First-principles data

1. alpha-quartz SiO2 (P3221), interstitial O, charge 0, C1 symmetry: PBEsol at r2SCAN's lattice d(O–O) at the defect 1.472 Å
2. monoclinic HfO2 (P21/c), interstitial O next to interstitial O, charge +1, at a 3-fold site of O, C1 symmetry: r2SCAN length of the defect's shortest O-O bond 1.401 Å, bond length O-O (the 2nd shortest at the defect) 1.481 Å, net spin magnetic moment 1 μ_B
3. InGaZnO4 (P2/m), Si on Ga's site next to interstitial O, Ga and Zn ordered in rows, charge +1, C1 but nearly Cs symmetry: RPBE at r2SCAN's lattice d(O–O) at the defect 1.448 Å, ⟨d(Si–O)⟩ over 4 O neighbors of the defect Si 1.718 Å